DFT results

formula, space group, method, Drude plasma frequency [eV]
Pd7Pr3As4, "C2/m, No. 12", "r2SCAN, from the optical spectrum", 2.60
La4GeAsTe2, "R-3m, No. 166", "r2SCAN, from the optical spectrum", 2.60
ZrAl3-type InPd3, -, "r2SCAN, from the optical spectrum", 3.26
Zr2CN, "R-3m, No. 166", "r2SCAN, from the optical spectrum", 6.58